DFT results

Compound	Space group	Functional	Remark	Formation energy [eV/atom]
KCuTe	P6₃/mmc	PET-OMat-S+D3(BJ) (machine-learned potential)	-	-0.53
LaRhGa₄Si₂	P4/mmm	GGA-PBEsol	-	-0.54
SrLa2Sn2	P4/mbm	r²SCAN	-	-0.78
MnAgIn₂Se₂S₂	Fmm2	r²SCAN	doubtful: it includes the strain energy of another functional's geometry	-0.60